HSE06 at r²SCAN's lattice gives Be on Ga's site next to a vacancy of N in wurtzite GaN (P63mc) (charge +2, Cs symmetry) a mean distance from Be to 3 N neighbours (for the defect's Be) of 1.701 Å. r²SCAN predicts that a freestanding nanowire (growth direction [110], diameter 0.47 nm) of Al-Ti compound Al$_{3}$Ti (I4/mmm) (Al3Ti-type (D022), 6 atoms per axial period, composition Al$_{4}$Ti$_{2}$) (remark: partly reconstructed from the ideal cut; magnetic here, unlike the bulk, perhaps spuriously) has a mean change in bond length on relaxing from the ideal cut of -0.6 % and a largest distance between nuclei across the wire of 3.4 Å. RPBE on r²SCAN geometries gives Be at the Al position (Be$_{\mathrm{Al}}$) in Ru-Al compound RuAl (Pm$\bar{3}$m) (remark: not checked against measurements) a solution energy (against bulk Be and bulk Al) of 1.32 eV. HSE06 on r²SCAN geometries gives an O atom (neighbours Zn at 1.94 Å (which has 4 O), Zn at 1.98 Å (4 O), In at 2.21 Å (6 O), In at 2.26 Å (5 O); 2.57 Å from the defect) at interstitial H (charge -1; as H on metal; nearest metals Zn at 1.7 Å, In at 2.0 Å, Zn at 2.5 Å, Zn at 3.2 Å and In at 3.3 Å) in amorphous In-Zn mixed oxide with a molar In-to-Zn ratio of 5:1 (remark: such values missed their lab check; a learned potential made the glass; usually not the lowest form at this charge) a quadrupole coupling C_Q of ¹⁷O of -2.01 MHz and a field-gradient asymmetry η of 0.34. transition-state theory on RPBE with r²SCAN+rVV10's prefactor gives a single Sb adatom at a close-packed step of Ag(100) (remark: the same calculation in r2SCAN+rVV10 missed its lab check on barriers) a rate per path of hopping along the step's foot (25 °C) of 3.4e+06 s⁻¹, a rate per path of hopping along the step's foot (100 °C) of 5.1e+07 s⁻¹, a rate per path of hopping along the step's foot (250 °C) of 1.1e+09 s⁻¹ and a rate per path of hopping along the step's foot (400 °C) of 6.2e+09 s⁻¹. r²SCAN predicts that a Ge dangling bond (backed by three Ge) near the interface of GeO2 on Ge(110) (0.8 Å into the Ge from interface 2, total charge 0, reaction: Ge• + H2 → Ge-H + H) (remark: one path at one site in one model; the released atom ends up bonded, not free; not checked against measurements) has a forward barrier of 1.27 eV, a reverse barrier of 0.88 eV and a reaction energy (final less initial state) of 0.40 eV. HSE06 predicts that Au$_{\mathrm{i}}$ diffusion in MgO (magnesium oxide) (path: the lowest for long-range travel, charge +1) (remark: not checked against measurements) has a migration barrier of 0.38 eV, a migration volume (positive if pressure raises the barrier) of 0.3 Å³, a slope of the migration barrier with tensile biaxial strain in the (001) plane (minimum over orientations) of -26 meV/%, a slope of the migration barrier with tensile biaxial strain in the (001) plane (maximum over orientations) of 40 meV/%, a slope of the migration barrier with tensile strain under uniaxial stress along [110] (minimum over orientations) of -15 meV/% and a slope of the migration barrier with tensile strain under uniaxial stress along [110] (maximum over orientations) of 38 meV/%. PBEsol gives t-phase Hf$_{0.5}$Zr$_{0.5}$O$_{2}$ (P42/nmc) with 18.8% Pr (cation-site basis) and 4.69% compensating O vacancies (O-site basis) (0 GPa, Hf$_{13}$Zr$_{13}$Pr$_{6}$O$_{61}$ quasirandom supercell, single configuration) (remark: not checked against measurements; the tetragonal cell is distorted, and is tetragonal only on average; nearer to cubic than to tetragonal) a shortest edge of the pseudocubic cell of 5.158 Å, a middle edge of the pseudocubic cell of 5.167 Å and a longest edge of the pseudocubic cell of 5.184 Å. ωB97M-V//ωB97X-D3(BJ) gives the gas-phase dissociation PdCl2(cod) → PdCl2 + cod (cod: 1,5-cyclooctadiene) (remark: not checked against measurements) a bond dissociation energy at 0 K of 2.66 eV. r²SCAN gives a V_O–N complex near the o-Hf$_{0.5}$Zr$_{0.5}$O$_{2}$(100)/a-SiO$_{2}$ interface (in o-Hf$_{0.5}$Zr$_{0.5}$O$_{2}$, 0.7 Å away from interface 1) (remark: one site in one model; the defect moves or rebonds away from this site; includes a wider rearrangement of the stack; its depth differs with its charge; the same calculation in HSE06 missed its lab check) a transition level above valence band of orthorhombic Hf0.5Zr0.5O2 (+5/+4) of 0.94 eV. PBE0-D3(BJ)/SMD//B3LYP-D4 gives the oxidation of the Si-Si bond in the silicon cluster model Si(SiH$_{3}$)F$_{2}$-SiH$_{3}$ by H$_{2}$O$_{2}$ in aqueous solution (1 extra explicit H2O, 1 M etchant, multistep oxidation) (remark: this method missed its lab check) a Gibbs energy barrier at 25 °C (largest rise from the reactants or any minimum reached first) of 104.4 kJ/mol and a log10 of the Eyring rate per bond in s⁻¹ (25 °C, 1 mol/L of etchant) of -5.5. r²SCAN+rVV10 with HSE06 band edges gives K on Mo's site in 2H-MoTe2 (P63/mmc) (in the growth that favours it most, with chemical potentials relative to the elements of -2.11 eV for K and -0.86 eV for Mo) (remark: not checked against measurements) a formation energy with Fermi level at valence band top (charge +1) of 5.21 eV, a formation energy with Fermi level at valence band top (charge 0) of 5.33 eV, a formation energy with Fermi level at valence band top (charge -1) of 5.67 eV, a formation energy with Fermi level at valence band top (charge -2) of 6.41 eV and a formation energy with Fermi level in mid gap of 5.08 eV. r²SCAN+rVV10 gives layered hexagonal AlN alloyed with Be and Hf (25% and 25% of the cation sublattice, respectively), flat layers imposed (0 GPa, Al$_{24}$Be$_{12}$Hf$_{12}$N$_{48}$ quasirandom supercell, single configuration) (remark: not checked against measurements) an energy relative to the wurtzite phase of 147.0 meV per formula unit. LAK on r²SCAN geometries gives an O atom (bonded to 3 In and 1 Ga; 2.78 Å from the defect) at interstitial H (charge +1; as a hydroxyl; nearest metals Ga at 2.4 Å, In at 2.6 Å, In at 2.7 Å, In at 2.9 Å and In at 3.1 Å) in amorphous In-Ga oxide (In:Ga = 3:1) (remark: such values missed their lab check; a learned potential made the glass) a quadrupole coupling C_Q of ¹⁷O of -2.74 MHz. DD-RSH-CAM gives vanadium at the Al position in ordered Ga$_{0.75}$Al$_{0.25}$P (P$\bar{4}$3m) (chemically ordered alloy) (remark: this method missed its lab check) a highest stable charge of 0.00 e and a lowest stable charge of -1 e. r²SCAN+rVV10 predicts that a Si dangling bond (backed by three O) near the interface of SiO2 on Si0.5Ge0.5(001) strained to Si (3.6 Å into the amorphous SiO2 from interface 2, total charge 0, reaction: Si• + NH3 → Si-NH2 + H) (remark: one path at one site in one model; the bonds that change differ from those named; an end point may not be fully relaxed; more than one step, with one saddle converged; not checked against measurements) has an energy of the transition state relative to the neutral dangling bond alone and NH3 in the gas of -0.32 eV.